Simulation summary

VASP (PBE) gives 10 µm of 2H-BP, doped to 1e16 cm⁻³ (remark: an upper limit) a log₁₀ of the tunnelling current density J$_t$ at the breakdown voltage of -20 A/cm².